DFT results

Compound	Space group	System	Functional	Remark	Result
Rh₄TiHf₃P₄	No. 215	-	PBEsol	-	harmonic mean of the directional hole effective masses 0.388 mₑ; Hill shear modulus 60.73 GPa; E_VRH 163.9 GPa; elastic constant C11 237.1 GPa; elastic constant C12 154.0 GPa
AuBe₂	No. 227	-	HSE06	-	V/N 10.9 Å³ per atom
Ga₅N₂As₂Sb	No. 160	-	SevenNet-0 (machine-learned potential)	without LO-TO splitting	highest optical phonon frequency at Γ 494 cm^-1
Ti₂Mg₂SrO₇	No. 44	-1% uniaxial deformation along [100]	r2SCAN	without LO-TO splitting	highest optical phonon frequency at Γ 778 cm^-1
ZnCd₂MgO₄	No. 160	shear strain of +1.8% between the [0001] and [112̄0] directions	r2SCAN	without LO-TO splitting	highest optical phonon frequency at Γ 612 cm^-1
α-Si3N4	P31c	+4.5% biaxial strain in the (11-20) plane, other dimensions held	PET-OMat-S (machine-learned potential)	-	E_strained − E_unstrained 66.29 meV atom⁻¹; average in-plane stress (tensile positive) 20.30 GPa
Al4BAs4Sb	R3m	-	r2SCAN	-	lowest ω_opt(Γ) (< 0 if imaginary) 46.57 cm^-1
ZrMo2O8	C2/c	-2.25% uniaxial strain along [001]	r2SCAN	-	calculated lowest direct band-gap energy E_dir 3.437 eV
OsSrNa₂O₆	No. 225	-	HSE06	-	calculated lowest direct band-gap energy E_dir 1.955 eV
Al₂Co₂Si	No. 164	-1% uniaxial deformation along [0001]	r²SCAN+rVV10	-	density of states N(E) averaged over approximately EF ± 0.2 eV 0.584 states/eV per atom; E_strained − E_unstrained 1.211 meV atom⁻¹; tension-positive uniaxial stress -3.059 GPa
Mn₂YSiP	No. 107	-	MACE-MPA-0 (machine-learned potential)	-	V/N 14.9 Å³ per atom
Sn₂Ca₃SrO₈	No. 6	-	r2SCAN	-	density ρ 5.047 g cm⁻³; nearest-neighbor distance averaged over all atoms 2.163 Å; lattice parameter a 5.829 Å; cell parameter along the b axis 3.289 Å; length of lattice vector c 9.837 Å; β (conventional cell) 90.19 degrees